In the lab, CsI (Pm-3m) shows a band gap of 6.2 eV. CsCl-type CsI (Pm-3m) was studied in HSE06, where its theoretical band gap equals 4.96 eV.

Within r2SCAN, V4AsCl5 (C2/m) is found to have a theoretical band gap of 1.33 eV.